Simulation summary

formula	space group	case	theory	relative energy of the chalcopyrite form by the RPA [meV per atom]	absolute RPA energy difference from the chalcopyrite form [meV per atom]
magnesium titanium nitride (MgTiN2)	R-3m, No. 166	type: chalcopyrite	the RPA on a second structure type (on r²SCAN's orbitals)	174	174
HgGeTe2	R-3m, No. 166	type: chalcopyrite	the RPA on a second structure type (on r²SCAN's orbitals)	155	155
sodium niobium nitride (NaNbN2)	R-3m, No. 166	type: chalcopyrite	the RPA on a second structure type (on r²SCAN's orbitals)	79	79